GeSi7 (#160); PET-MAD-S 1.6 (machine-learned potential); cell volume per atom: 20.5 Å³ per atom